Calculated properties

With rev-vdW-DF2, we obtain for atomic Al adsorbed on Al-terminated RuAl(100) precovered with 14.9 Al per nm² (cell cross-section 1.07 nm^2) (remark: the layer is metastable) a shortest bond from adsorbate Al to surface Al of 2.71 Å.
Calculations on the aqueous cleavage of the Si-Si bond of Si(OH)-Si at a corner of a ten-atom cage cut from silicon and capped with H, as on a (111) face (a cluster model of silicon) by HF with H3O⁺ (3 additional explicit water molecules, 1 M preassociated etchant, associative pathway) with LC-ωPBE-D3(BJ)/SMD//B3LYP-D4 (remark: this method missed its lab check; the change with temperature is unreliable; a lower path may exist) yield a log10 of the Eyring rate per bond in s⁻¹ (80 °C, 1 mol/L of preassociated etchant) of -8.2.
With PBEsol ΔSCF on r2SCAN geometries, we obtain for Al on Hf's site next to F on O's site in HfZrO4 in Pc (polar orthorhombic phase, Hf and Zr in alternate (001) planes, charge -2, on the O site with 2 Hf at 2.04 to 2.13 Å and 1 Zr at 2.17 Å, atom: Al with 5 O at 1.89 to 2.00 Å and 1 F at 1.92 Å, part of the defect) (remark: such values missed their lab check, which had only other elements) a core-level Al 2p binding-energy shift (relative to Al on Hf's site at charge -1) of 0.02 eV.
Calculations on CH3CHCH2* → CH2CHCH2* + H* on Al/Rh-terminated RhAl(110) with 5.9 preadsorbed Al(CH3) per nm² (cell cross-section 1.01 nm^2) with harmonic transition-state theory on rev-vdW-DF2 (remark: this method missed its lab check on clean surfaces' barriers; the surface itself rearranges; an adsorbed state may be short-lived; the layer rearranges into a higher form than its reference, and a lower one may exist) yield a log10 of the backward rate constant in s⁻¹ (300 °C, per site at unit coverages) of 1.5.